Computed values

Pt_4 on clean Ti-terminated TiN(111), lowest-energy structure found, unreacted with the surface; r²SCAN+rVV10 (remark: this method missed its lab check; a larger cell may hold a lower, longer shape; the slab's magnetism may be an artefact); binding energy per atom relative to isolated adatoms (positive = bound) 0.14 eV; E/atom above the bulk metal -1.16 eV; average energy per atom needed to remove all atoms of the cluster from the surface to vacuum as free atoms 7.27 eV; dissociation energy into adsorbed 2-atom and 2-atom clusters 0.37 eV